First-principles data

[r²SCAN] CoNbTe2 in Cmce, No. 64: velocity of the slowest spin waves = 9.9 km/s
[r²SCAN] La2FeRhSi2 in P-4m2, No. 115 (remark: The state that began with all its spins parallel has lost its moments, and lies 21 meV per spin above this order in r2SCAN, which is far less than parallel spins do in the model. So its spins don't follow the model, and none of these values can be relied on): velocity of the slowest spin waves = 43 km/s
[r²SCAN] BaCaMnS3 in Pnma: velocity of the slowest spin waves = 0.72 km/s
[r²SCAN] Cs3Fe2S4 in Pnma, No. 62: velocity of the slowest spin waves = 2.2 km/s